Simulation summary

| formula | symmetry | method | result |
|---|---|---|---|
| CsMnCl3 | R-3m | r²SCAN+U+rVV10 | relative change in cell parameter a (%) for a relative volume change of 1% 0.37; percent change in lattice parameter c per 1% change in volume 0.26 |
| SnAuCu | I4/mmm, no. 139 | r²SCAN | relative change in cell parameter a (%) for a relative volume change of 1% 0.42; percent change in lattice parameter c per 1% change in volume 0.16 |
| CdMg₂O₃ | Cc, no. 9 | r²SCAN | relative change in cell parameter a (%) for a relative volume change of 1% 0.34; percentage b-axis strain at 1% volumetric strain 0.31; percent change in lattice parameter c per 1% change in volume 0.38 |
| CaO₃ | Aea2, no. 41 | r²SCAN | relative change in cell parameter a (%) for a relative volume change of 1% 0.54; percentage b-axis strain at 1% volumetric strain 0.07; percent change in lattice parameter c per 1% change in volume 0.40 |
| BaSi₆N₈ | Imm2, no. 44 | r²SCAN | relative change in cell parameter a (%) for a relative volume change of 1% 0.39; percentage b-axis strain at 1% volumetric strain 0.32; percent change in lattice parameter c per 1% change in volume 0.29 |
| Tb₂OSeF₂ | P6₃/m, no. 176 | r²SCAN | relative change in cell parameter a (%) for a relative volume change of 1% 0.38; percent change in lattice parameter c per 1% change in volume 0.23 |
| In₄ZnP₄S | R3m, no. 160 | r²SCAN+rVV10 | relative change in cell parameter a (%) for a relative volume change of 1% 0.34; percent change in lattice parameter c per 1% change in volume 0.33 |
| clinopyroxene CaZnGe2O6 | C2/c | r²SCAN | relative change in cell parameter a (%) for a relative volume change of 1% 0.28; percentage b-axis strain at 1% volumetric strain 0.49; percent change in lattice parameter c per 1% change in volume 0.32 |
| V₄CaO₉ | P4/n, no. 85 | r²SCAN+U | relative change in cell parameter a (%) for a relative volume change of 1% 0.09; percent change in lattice parameter c per 1% change in volume 0.82 |
| Ru2Al3 | I4/mmm | r²SCAN | relative change in cell parameter a (%) for a relative volume change of 1% 0.30; percent change in lattice parameter c per 1% change in volume 0.39 |
| Hf₅Si₃ | P6₃/mcm, no. 193 | r²SCAN | relative change in cell parameter a (%) for a relative volume change of 1% 0.31; percent change in lattice parameter c per 1% change in volume 0.39 |
| Aurivillius-phase Nb₂Bi₂SrO₉ | Cmc2₁, no. 36 | r²SCAN | relative change in cell parameter a (%) for a relative volume change of 1% 0.41; percentage b-axis strain at 1% volumetric strain 0.23; percent change in lattice parameter c per 1% change in volume 0.36 |
| InAgSe₂ | R-3m, no. 166 | r²SCAN | relative change in cell parameter a (%) for a relative volume change of 1% 0.29; percent change in lattice parameter c per 1% change in volume 0.42 |
| Cr₂MnSe₄ | C2/m, no. 12 | r²SCAN | relative change in cell parameter a (%) for a relative volume change of 1% 0.45; percentage b-axis strain at 1% volumetric strain 0.25; percent change in lattice parameter c per 1% change in volume 0.29 |
| monoclinic double perovskite NbHoSr₂O₆ | - | r²SCAN | relative change in cell parameter a (%) for a relative volume change of 1% 0.32; percentage b-axis strain at 1% volumetric strain 0.33; percent change in lattice parameter c per 1% change in volume 0.33 |
| CuCaF₄ | I4/mcm, no. 140 | r²SCAN | relative change in cell parameter a (%) for a relative volume change of 1% 0.39; percent change in lattice parameter c per 1% change in volume 0.22 |